First-principles data

| compound | symmetry | case | theory | remark | result |
|---|---|---|---|---|---|
| copper | Fm-3m | cleavage along a (111) plane doped with Ag at Cu sites, Ag coverage 2.01 atoms nm⁻² or 1 per 9 primitive 1×1 cells, no net cell charge, cleavage through a 2.06 Å interlayer gap | RPBE on rescaled r2SCAN geometries | not checked against measurements | ideal work of separation to form two relaxed surfaces 2.08 J/m2 |
| hafnium carbide | Fm-3m | cleavage along the (111) plane, cleavage between adjacent Hf and C planes spaced 1.34 Å apart | RPBE on rescaled r2SCAN geometries | not checked against measurements; may be of another magnetic state; may depend on the slab's thickness | relaxed cleavage energy (sum over both faces, 1×1 cell) 9.29 J/m2 |
| gallium(III) oxide | C2/m | cleavage along the (101) plane, monoclinic β-Ga₂O₃ type, a > c > b, β = 104°, non-planar cut, two Ga-terminated faces interlocking by 1.27 Å | r2SCAN+rVV10 on r2SCAN geometries | not checked against measurements; may depend on the slab's thickness; the clean faces are a reconstruction, which may need heat to form | relaxed cleavage energy (sum over both faces, 1×1 cell) 3.53 J/m2 |
| BeO | P63mc | cleavage on the (0001) plane, wurtzite structure, with a stepped cut in a cell of 5.39 × 5.39 Å at 60° | r2SCAN+rVV10 on r2SCAN geometries | not checked against measurements; may depend on the slab's thickness | relaxed W_sep (two-surface total, lowest-energy r2SCAN geometry found) 4.82 J/m2 |
| disilicon dinitride oxide | Cmc21 | cleavage along the (100) plane, sinoite structure, axes c < b < a, a cut that shares one atomic plane's atoms between the two sides, with O outermost on both sides, reconstructed in a cell of 7.33 × 7.33 Å at 97° | HSE06 on r2SCAN geometries | not checked against measurements; may depend on the slab's thickness; the clean faces are a reconstruction, which may need heat to form; the slab may have begun to change phase, so it may depend on the thickness | relaxed W_sep (two-surface total, lowest-energy r2SCAN geometry found) 4.15 J/m2 |
| rhodium metal | Fm-3m | cleavage along a (111) plane doped with Sb at Rh sites, Sb coverage 4.0 atoms nm⁻² or 1 per 4 primitive 1×1 cells, no net cell charge, cleavage through a 2.19 Å interlayer gap | r2SCAN+rVV10 on r2SCAN geometries | not checked against measurements | ideal work of separation to form two relaxed surfaces 4.31 J/m2 |